Formula & Case & Theory & Remark & Bader charge of the reacting O atom at the transition state [e] & Bader charge of the reacting H atom at the transition state [e] & Bader charge of the reacting Hf atom at the transition state [e] & Bader charge of the reacting C atom at the transition state [e] \\
\hline
a-HfO2 with a surface OH coverage of 6.7 per nm² & reaction O-H* + HfCpCl3 → O-HfCl3* + CpH (HfCpCl3 = trichloro(cyclopentadienyl)hafnium) at a full inhibitor layer of butanethiol (bound by BuSH + OH* → C4H9S* + H2O; 3.3 per nm²), less one molecule per cell,, 1.19 nm² cell & r2SCAN+rVV10 & one patch of a glass that a learned potential made & -1.27 & 0.39 & 2.47 & -0.18 \\